Computed values

According to GGA-PBEsol, neutral Cu_i in GaSr6N5 [P6_3/mcm, hexagonal] (24 atoms/cell) has a largest atomic shift in the host crystal of 0.063 Å.
At the r²SCAN level, neutral O_i in IrO2 [P4_2/mnm, tetragonal] (24 atoms/cell) shows a largest atomic shift in the host crystal of 0.691 Å.
At the r²SCAN level, a neutral S interstitial in NaLi3S2 [Fd-3m] (24-atom cell) shows a largest atomic shift in the host crystal of 0.314 Å.
According to GGA-PBE, a neutral H interstitial in SnSi3Ge4 [Amm2] (32-atom cell) has a largest atomic shift in the host crystal of 0.534 Å.
According to GGA-PBE, neutral Y_i in β-Y2Si2O7 (33 atoms/cell) has a largest atomic shift in the host crystal of 0.735 Å.
At the DFT-LDA level, neutral H_i in alpha-GaLiO2 [R-3m, rhombohedral] (28 atoms/cell) shows a largest atomic shift in the host crystal of 0.289 Å.
According to GGA-PBEsol, a neutral Se interstitial in Ir3Te4Se4 [P-1] (33-atom cell) has a largest atomic shift in the host crystal of 0.308 Å.
At the GGA-PBEsol level, neutral Te_i in ordered Sn0.5Ge0.5Te [Pm, monoclinic] (24 atoms/cell) shows a largest atomic shift in the host crystal of 2.043 Å.
According to GGA-PBEsol, neutral C_i in Ge7C [C2/m, monoclinic] (32 atoms/cell) has a largest atomic shift in the host crystal of 0.703 Å.
At the r²SCAN level, a neutral H interstitial in Ge5C [P3m1] (24-atom cell) shows a largest atomic shift in the host crystal of 0.752 Å.
At the GGA-PBE level, a neutral H interstitial in NiAl [R-3m] (under +1.6% of biaxial strain in the (0001) plane ({111} on the underlying cubic axes), 32-atom cell) shows a largest atomic shift in the host crystal of 0.066 Å.
At the GGA-PBE level, a neutral H interstitial in SnSiO4 [C2221] (24-atom cell) shows a largest atomic shift in the host crystal of 0.839 Å.
At the GGA-PBEsol level, neutral Li_i in AgNaO [I4/mmm, tetragonal] (36 atoms/cell) shows a largest atomic shift in the host crystal of 3.109 Å.
According to rev-vdW-DF2, a neutral H interstitial in Sb4SeTe5 [P-1] (30-atom cell) has a largest atomic shift in the host crystal of 0.156 Å.
According to GGA-PBEsol, a neutral H interstitial in AuIn2 [Fm-3m] (24-atom cell) has a largest atomic shift in the host crystal of 0.235 Å.
According to GGA-PBE, neutral N_i in MnB2 [P6/mmm, hexagonal] (24 atoms/cell) (remark: not the ground state) has a largest atomic shift in the host crystal of 0.391 Å.
At the GGA-PBEsol level, neutral Li_i in Al3NP2 [P3m1, trigonal] (24 atoms/cell) shows a largest atomic shift in the host crystal of 0.155 Å.
According to GGA-PBEsol, neutral H_i in L12 FeNi3 (32 atoms/cell) has a largest atomic shift in the host crystal of 0.032 Å.
According to r²SCAN, a neutral V interstitial in V [Im-3m] (32-atom cell) has a largest atomic shift in the host crystal of 0.530 Å.
According to PBE+D3(BJ), neutral H_i in WS2 [P6_3/mmc, hexagonal] (24 atoms/cell) has a largest atomic shift in the host crystal of 0.086 Å.
At the GGA-PBE level, a neutral O vacancy (next to 1 Ta) in wolframite InTaO4 [P2/c] (24-atom cell) shows a largest atomic shift in the host crystal of 0.611 Å.
According to GGA-PBEsol, a neutral Sr interstitial in BaSr4 [R-3m] (35-atom cell) has a largest atomic shift in the host crystal of 1.369 Å.
At the GGA-PBEsol level, a neutral C interstitial in Ge3C2S2 [P3] (28-atom cell) (remark: doubtful: the cells may differ in a second way, such as a distortion that only some of them made, so their differences needn't come from the stated change) shows a largest atomic shift in the host crystal of 1.342 Å.
At the GGA-PBEsol level, a neutral C interstitial in MoZn7 [Fm-3m] (32-atom cell) shows a largest atomic shift in the host crystal of 0.192 Å.
At the GGA-PBE level, neutral Cu_i in Li2Se [Immm, orthorhombic] (biaxially strained by +0.5% in the (110) plane, cell of 24 atoms) shows a largest atomic shift in the host crystal of 0.028 Å.
According to GGA-PBE, a neutral F interstitial in Ba2ZrSnO6 [P4/mmm] (30-atom cell) has a largest atomic shift in the host crystal of 1.701 Å.
According to GGA-PBE, a neutral Mo interstitial in TiMoN [P31m] (27-atom cell) has a largest atomic shift in the host crystal of 2.018 Å.
According to r²SCAN, a neutral Ta interstitial in Ta2O5 [Cmmm] (28-atom cell) has a largest atomic shift in the host crystal of 1.317 Å.
At the PBE+D3(BJ) level, a neutral S interstitial in NbSSe [P-6m2] (36-atom cell) shows a largest atomic shift in the host crystal of 2.045 Å.
According to GGA-PBEsol, a neutral Li interstitial in Ge3Si3N8 [P-6] (28-atom cell) has a largest atomic shift in the host crystal of 0.218 Å.
At the r²SCAN level, a neutral He interstitial in Na2CdSiO4 [C2221] (32-atom cell) shows a largest atomic shift in the host crystal of 0.510 Å.
At the GGA-PBEsol level, neutral In_i in In3AsSb2 [P-3m1, trigonal] (24 atoms/cell) shows a largest atomic shift in the host crystal of 0.807 Å.